Formula, Symmetry, System, Method, Volume [Å³/atom]
ScYO3, "P3m1, no. 156", at 10 GPa, SevenNet-0 (machine-learned potential), 11.9